{"formula": "Co7 Ni6", "sg": "R-3m", "xc": "r2SCAN", "cell volume per atom [A^3/atom]": 11.1}
{"formula": "Cs6 Pb1 Se4", "sg": "P63mc", "xc": "r²SCAN+rVV10", "cell volume per atom [A^3/atom]": 42.8}
{"formula": "In2 O5 Pb1", "sg": "Cmcm", "xc": "r2SCAN", "cell volume per atom [A^3/atom]": 14.9}
{"formula": "Br4 Co1 Cu1", "sg": "P2/m", "xc": "r2SCAN", "cell volume per atom [A^3/atom]": 25.7}